Calculated properties

We ran PET-OMat-S (machine-learned potential) on Pd5Al3 (Cmmm) and found that its formation energy from the elements is -0.8 eV per atom. We ran r²SCAN on ordered NiGe0.5Si0.5 (P4/nmm) (biaxially strained by -3% in the (001) plane) and found that its cell volume per atom is 12 Å3/atom.